Calculated properties

| formula | symmetry | method | result |
|---|---|---|---|
| I-Cu2WS4 | #121 | r2SCAN and r2SCAN+rVV10 | largest electro-optic tensor element rij 3.06 pm/V; largest EO figure of merit n³r 45.8 pm/V; maximum n³r/ε with ε along the applied field 7.27 pm/V |
| tetragonal As2O5 | - | r2SCAN meta-GGA | largest electro-optic tensor element rij 0.42 pm/V; largest EO figure of merit n³r 2.61 pm/V; maximum n³r/ε with ε along the applied field 0.32 pm/V |
| Ag3(SeO4)F | #215 | r2SCAN meta-GGA | largest electro-optic tensor element rij 0.66 pm/V; largest EO figure of merit n³r 5.26 pm/V; maximum n³r/ε with ε along the applied field 0.57 pm/V; refractive index (RI) 1.998 |
| SrCaZnAsP | #36 | r2SCAN meta-GGA | largest electro-optic tensor element rij 0.86 pm/V; largest EO figure of merit n³r 21.4 pm/V; maximum n³r/ε with ε along the applied field 1.25 pm/V |